Formula & Space group & Functional & Result \\
\hline
Fe$_7$Ca$_3$Si$_6$O$_{24}$ & C2 & r²SCAN+U & density ρ 4.17 g/cm³; formation energy ΔE$_{cp}$ relative to the most competing phases 25 meV atom⁻¹ \\
Ti$_6$NiSr$_{18}$Ge$_2$O$_{36}$ & Fmmm & r2SCAN meta-GGA & density ρ 5.22 g/cm³; formation energy ΔE$_{cp}$ relative to the most competing phases 23 meV atom⁻¹; cohesive energy per atom 5.85 eV per atom \\
SrB2O4 & C2 & r2SCAN meta-GGA & density ρ 3.35 g/cm³; formation energy ΔE$_{cp}$ relative to the most competing phases 14 meV atom⁻¹; cohesive energy per atom 6.56 eV per atom \\
Hf$_4$CN$_3$ & R-3m & r2SCAN meta-GGA & density ρ 13.47 g/cm³; formation energy ΔE$_{cp}$ relative to the most competing phases 39 meV atom⁻¹; cohesive energy per atom 7.63 eV per atom; DOS(E$_F$) 0.24 per eV per atom \\
In$_3$GeO$_6$ & Ia-3 & r²SCAN+rVV10 & density ρ 6.86 g/cm³; formation energy ΔE$_{cp}$ relative to the most competing phases 148 meV atom⁻¹; cohesive energy per atom 4.63 eV per atom; DOS(E$_F$) 0.09 per eV per atom \\
In$_5$Ni$_3$Zn$_2$Li$_5$O$_{15}$ & C2 & r2SCAN meta-GGA & density ρ 6.28 g/cm³; formation energy ΔE$_{cp}$ relative to the most competing phases 31 meV atom⁻¹; cohesive energy per atom 4.37 eV per atom \\
La4LuSc2AlO12 & P-1 & r2SCAN meta-GGA & density ρ 6.60 g/cm³; cohesive energy per atom 7.02 eV per atom \\
AgAlSi2As4 & I-4 & r2SCAN meta-GGA & density ρ 4.57 g/cm³; formation energy ΔE$_{cp}$ relative to the most competing phases 53 meV atom⁻¹; cohesive energy per atom 3.59 eV per atom \\